Computed values

1. In₂ZnP₂Br₂ (R3m, rhombohedral): r²SCAN density of states N(E) averaged over approximately EF ± 0.4 eV 0.269 states/eV per atom
2. Ge₂Sn (P3m1, trigonal): GGA-PBEsol density of states N(E) averaged over approximately EF ± 0.4 eV 0.154 states/eV per atom
3. platinum silicide Pt₇Si₄ (Imm2, orthorhombic), 2 GPa: r²SCAN density of states N(E) averaged over approximately EF ± 0.4 eV 0.292 states/eV per atom
4. PbC₂SiO₈ (P3m1, trigonal): GGA-PBE (remark: doubtful) density of states N(E) averaged over approximately EF ± 0.4 eV 0.544 states/eV per atom
5. niobium platinum silicide NbPtSi₂ (P4/mmm, tetragonal): DFT-LDA density of states N(E) averaged over approximately EF ± 0.4 eV 0.524 states/eV per atom
6. CoMo₃ intermetallic (R3̄m, rhombohedral): GGA-PBEsol (remark: not the ground state) density of states N(E) averaged over approximately EF ± 0.4 eV 1.226 states/eV per atom, maximum atom-resolved spin moment 1.384 μB
7. tantalum niobium carbide Ta₂NbC₃ (P3, trigonal), lattice parameters set to Ta₂NbN₃ values: GGA-PBE density of states N(E) averaged over approximately EF ± 0.4 eV 0.550 states/eV per atom
8. SnSi₅C₄Ge₂ (Pmm2, orthorhombic): GGA-PBE density of states N(E) averaged over approximately EF ± 0.4 eV 0.155 states/eV per atom
9. magnesium bismuth oxide MgBi₂O₅ (Cmcm, orthorhombic): GGA-PBE density of states N(E) averaged over approximately EF ± 0.4 eV 0.307 states/eV per atom
10. tantalum molybdenum nitride TaMo₂N₃ (P3̄m1, trigonal), (101̄0) biaxial strain, ε = -0.75%: GGA-PBE density of states N(E) averaged over approximately EF ± 0.4 eV 0.410 states/eV per atom
11. NbTaTi6Si8 (Pmm2): GGA-PBE density of states N(E) averaged over approximately EF ± 0.4 eV 0.601 states/eV per atom
12. hafnium niobium vanadium oxide HfNbV₂O₈ (C2/m, monoclinic), magnetic ordering: ferromagnetic: DFT-LDA (remark: doubtful) density of states N(E) averaged over approximately EF ± 0.4 eV 0.512 states/eV per atom, spin polarization around the Fermi energy 89.62 %
13. WMoAl10 (P312): revPBE density of states N(E) averaged over approximately EF ± 0.4 eV 0.194 states/eV per atom
14. AlIn (Fd-3m): PBE+D3(BJ) density of states N(E) averaged over approximately EF ± 0.4 eV 0.454 states/eV per atom
15. titanium tantalum aluminum carbide TiTa₅Al₂C₄ (P3m1, trigonal): r²SCAN density of states N(E) averaged over approximately EF ± 0.4 eV 0.254 states/eV per atom
16. VWSe₂Te₂ (P3m1, trigonal), lattice parameters set to WMoSe₂Te₂ values: r²SCAN density of states N(E) averaged over approximately EF ± 0.4 eV 0.230 states/eV per atom, spin polarization around the Fermi energy -2.84 %, maximum atom-resolved spin moment 1.057 μB
17. indium gold antimonide In₂AuSb₃ (Cm, monoclinic), atomic ordering with Cm symmetry: RPBE density of states N(E) averaged over approximately EF ± 0.4 eV 0.473 states/eV per atom
18. tantalum tungsten molybdenum sulfide Ta₂WMoS₈ (Pmm2, orthorhombic), (010) biaxial strain, ε = -2%: DFT-LDA density of states N(E) averaged over approximately EF ± 0.4 eV 0.405 states/eV per atom
19. PbGe₂SnTe₅ (P3m1, trigonal), P3m1-type order, 20% pairs of dissimilar atoms: MS2 density of states N(E) averaged over approximately EF ± 0.4 eV 0.456 states/eV per atom
20. sodium germanide NaGe₅ (P4̄2₁m, tetragonal), +2% [110] uniaxial strain: r²SCAN density of states N(E) averaged over approximately EF ± 0.4 eV 0.185 states/eV per atom, stress along the uniaxial loading direction (positive for tension) 2.602 GPa
21. Mo3ReS8 (P-6m2): DFT-LDA density of states N(E) averaged over approximately EF ± 0.4 eV 0.253 states/eV per atom
22. tungsten nitride W₃N₈ (Cmmm, orthorhombic): GGA-PBE density of states N(E) averaged over approximately EF ± 0.4 eV 0.771 states/eV per atom
23. Ti₄GeSi₇ (C2, monoclinic), applied [001]–[010] shear of +3.6%: r²SCAN density of states N(E) averaged over approximately EF ± 0.4 eV 0.338 states/eV per atom, strain energy per atom 4.163 meV per atom, shear stress σs 2.692 GPa
24. PdNi₉Al₂ intermetallic (P4/mmm, tetragonal), ε_biax = -3% in the (001) plane, all other strains zero: WC density of states N(E) averaged over approximately EF ± 0.4 eV 1.100 states/eV per atom, spin polarization around the Fermi energy -27.10 %, maximum atom-resolved spin moment 0.398 μB
25. MnFe₂Pt₂Ni₇ intermetallic (Pmm2, orthorhombic): GGA-PBEsol density of states N(E) averaged over approximately EF ± 0.4 eV 0.844 states/eV per atom, spin polarization around the Fermi energy -38.46 %, maximum atom-resolved spin moment 3.488 μB
26. Al₆N₅Sb (Cm, monoclinic): PBEsol+D3 density of states N(E) averaged over approximately EF ± 0.4 eV 0.117 states/eV per atom
27. hafnium zirconium tungsten fluoride HfZr₂WF₁₂ (R3̄m, rhombohedral): GGA-PBEsol (remark: doubtful: it relaxed to a cell whose proportions differ from the given one's by over 8%) density of states N(E) averaged over approximately EF ± 0.4 eV 0.570 states/eV per atom
28. CSi₅ (P6̄m2, hexagonal), ε_biax = +1% in the (0001) plane, all other strains zero: revTPSS density of states N(E) averaged over approximately EF ± 0.4 eV 0.124 states/eV per atom
29. NbSn2 (Fddd), +2.4% uniaxial strain along [001]: r²SCAN density of states N(E) averaged over approximately EF ± 0.4 eV 0.489 states/eV per atom
30. CaPb₂ intermetallic (P6₃/mmc, hexagonal), lattice parameters set to CaIn₂ values: optB88-vdW density of states N(E) averaged over approximately EF ± 0.4 eV 0.460 states/eV per atom, maximum zone-centre vibrational frequency of the computational cell 171.5 cm^-1
31. Y₂CoGa₈ intermetallic (P4/mmm, tetragonal), (110) biaxial strain, ε = +0.8%: GGA-PBE density of states N(E) averaged over approximately EF ± 0.4 eV 0.333 states/eV per atom
32. alpha-Ti₃C₂Al: LAK density of states N(E) averaged over approximately EF ± 0.4 eV 0.286 states/eV per atom